Simulation summary

Q: What does hybrid DFT (HSE06) give for Cu1 Nb7 in I4/mmm?
A: The density of states N(E) averaged over approximately E_F ± 0.2 eV is 0.823 states/eV per atom.

Q: What does HSEsol give for Co4 Ni1 Rh1 in P6̄m2?
A: The density of states N(E) averaged over approximately E_F ± 0.2 eV is 0.314 states/eV per atom, the degree of spin polarisation around E_F is -15.97 % and the maximum local spin moment is 2.201 μ_B.

Task: estimate the DFT (r2SCAN) result for Ge1 Ni1 Pd1 Y2 in Imm2.
Answer: density of states N(E) averaged over approximately E_F ± 0.2 eV 0.660 states/eV per atom

Q: What does DFT (r2SCAN) give for As1 Np1 Te1 in P4/nmm (under uniaxial strain of +1% in the [001] direction)?
A: The density of states N(E) averaged over approximately E_F ± 0.2 eV is 1.370 states/eV per atom, the degree of spin polarisation around E_F is 89.03 % and the maximum local spin moment is 3.611 μ_B.

Task: estimate the WC result for In1 Mg2 Pt2 Zn1 in P4̄m2 (P = 4 GPa).
Answer: density of states N(E) averaged over approximately E_F ± 0.2 eV 0.405 states/eV per atom

Task: estimate the DFT (PBEsol) result for Au1 In1 Ti6 in Pm3̄ (P = 1.5 GPa) (remark: doubtful: the average over energy may be far from the value at the Fermi level itself, and can even change the other way).
Answer: density of states N(E) averaged over approximately E_F ± 0.2 eV 0.985 states/eV per atom

Q: What does r²SCAN+SOC give for Ag2 Pd3 in P4/mmm ((001) plane strained biaxially by +1%)?
A: The density of states N(E) averaged over approximately E_F ± 0.2 eV is 0.751 states/eV per atom.

Task: estimate the DFT (LDA) result for Nb2Ru3IrCo2 in Pmm2 (at 15 GPa).
Answer: density of states N(E) averaged over approximately E_F ± 0.2 eV 0.938 states/eV per atom

Q: What does r²SCAN+SOC give for Ta4Pd in I4/m (at 10 GPa)?
A: The density of states N(E) averaged over approximately E_F ± 0.2 eV is 0.825 states/eV per atom.

Task: estimate the vdW-DF-cx result for PbSiAs2 in I-42d (on the lattice of CdSiAs2).
Answer: density of states N(E) averaged over approximately E_F ± 0.2 eV 0.230 states/eV per atom

Q: What does DFT (PBEsol) give for Hf1 P1 Ti1 in P6̄2m (under uniaxial strain of +1% in the [112̄0] direction, other dimensions fixed)?
A: The density of states N(E) averaged over approximately E_F ± 0.2 eV is 0.894 states/eV per atom, the E_strained − E_unstrained is 1.268 meV/atom and the uniaxial stress (tension positive) is 2.915 GPa.

Task: estimate the WC result for Ag1 Au2 Pb1 in Cmc2₁ (at the lattice parameters of AgAu₂Sn) (remark: doubtful).
Answer: density of states N(E) averaged over approximately E_F ± 0.2 eV 0.364 states/eV per atom

Task: estimate the rSCAN result for Ag1 Cu1 Sn1 Y1 in F4̄3m.
Answer: density of states N(E) averaged over approximately E_F ± 0.2 eV 0.303 states/eV per atom

Q: What does DFT (PBEsol) give for scandium digermanide in C2/m?
A: The density of states N(E) averaged over approximately E_F ± 0.2 eV is 0.335 states/eV per atom.

Task: estimate the HLE17 result for Au2In2Bi in P3m1 (on the lattice of Au2In2Sb).
Answer: density of states N(E) averaged over approximately E_F ± 0.2 eV 0.400 states/eV per atom

Q: What does DFT (r2SCAN) give for C4 Si3 V1 in R3m (at the lattice parameters of NbSi₃C₄)?
A: The density of states N(E) averaged over approximately E_F ± 0.2 eV is 0.140 states/eV per atom, the degree of spin polarisation around E_F is 85.75 % and the maximum local spin moment is 0.982 μ_B.

Q: What does WC give for Co1 Ge2 Os1 Y1 in I4̄m2?
A: The density of states N(E) averaged over approximately E_F ± 0.2 eV is 0.444 states/eV per atom.

Q: What does N12-SX give for Nb1 S1 Ta1 in P4mm?
A: The density of states N(E) averaged over approximately E_F ± 0.2 eV is 0.418 states/eV per atom.

Task: estimate the rev-vdW-DF2 result for Pt1 S2 Te2 V1 in P2/m.
Answer: density of states N(E) averaged over approximately E_F ± 0.2 eV 0.462 states/eV per atom, degree of spin polarisation around E_F 43.23 % and maximum local spin moment 1.400 μ_B

Q: What does DFT (PBEsol) give for Co1 Ga5 U1 in P4/mmm?
A: The density of states N(E) averaged over approximately E_F ± 0.2 eV is 0.636 states/eV per atom.

Task: estimate the DFT (r2SCAN) result for Nb1 S2 Se2 V1 in P3̄m1.
Answer: density of states N(E) averaged over approximately E_F ± 0.2 eV 0.539 states/eV per atom, degree of spin polarisation around E_F 37.51 % and maximum local spin moment 1.280 μ_B

Task: estimate the r²SCAN+SOC result for Ba2Pt3CuSn4 in P-4m2 (at 1.5 GPa).
Answer: density of states N(E) averaged over approximately E_F ± 0.2 eV 0.468 states/eV per atom

Q: What does DFT (r2SCAN) give for Co1 In1 in Pm3̄m?
A: The density of states N(E) averaged over approximately E_F ± 0.2 eV is 0.607 states/eV per atom, the average Fermi velocity is 5.165 10⁵ m/s, the degree of spin polarisation around E_F is -30.52 %, the isotropic shear modulus μ (Hill approximation) is 65.94 GPa, the VRH Young's modulus is 168.4 GPa and the elastic modulus C11 is 185.7 GPa.

Task: estimate the PBEsol+SOC result for Bi1 F6 V1 in R3̄.
Answer: density of states N(E) averaged over approximately E_F ± 0.2 eV 0.911 states/eV per atom, maximum local spin moment 1.824 μ_B and maximum magnitude of the site-projected orbital moment 0.114 μ_B